At the BEEF-vdW level, Ni3AgSn3 (Cm) (remark: doubtful: it includes the strain energy of another functional's geometry) shows an E_form of -0.05 eV per atom.

At the GGA-PBEsol level, Sr3AsClBr2 (P4/mmm) shows an E_form of -1.97 eV per atom.

At the r²SCAN level, AuIn2SnBi (P3m1) shows an E_form of -0.04 eV per atom.

At the r²SCAN level, CsKCuBrCl6 (P4/nmm) shows an E_form of -1.19 eV per atom.

According to r²SCAN+D3(BJ), C5H9Br4Hg2NO2 (P1) has an E_form of -0.50 eV per atom.

According to vdW-DF3-opt1, ScNb3C2P2 (P3m1) has an E_form of -0.96 eV per atom.

According to r²SCAN, Be2Si2P3As (P1) (P1 order with 58% unlike pairs) has an E_form of -0.37 eV per atom.

At the r²SCAN+D3(BJ) level, Lu2SeO5 (Aem2) shows an E_form of -2.76 eV per atom.